At the LDA level, hexagonal Sn6Ga2Mn [P-62m, #189] (remark: not the ground state) shows a density of states within about 0.2 eV of the Fermi level of 0.621 states/eV per atom and a largest spin moment on one atom of 2.603 μB.
According to r2SCAN+SOC, TaV2W3 [Amm2] has a density of states within about 0.2 eV of the Fermi level of 0.819 states/eV per atom.
According to r2SCAN, tetragonal PtPd3Mn4 [P4/mmm, #123] (remark: not the ground state) has a density of states within about 0.2 eV of the Fermi level of 0.257 states/eV per atom and a largest spin moment on one atom of 4.239 μB.
At the HSE06 level, rhombohedral IrCo3Sc2 [R-3m, #166] shows a density of states within about 0.2 eV of the Fermi level of 0.638 states/eV per atom, a shear modulus (Hill average) of 71.76 GPa, a Young's modulus (Hill average) of 191.5 GPa, an elastic constant C11 of 290.0 GPa, an elastic constant C12 of 135.0 GPa and an elastic constant C13 of 146.3 GPa.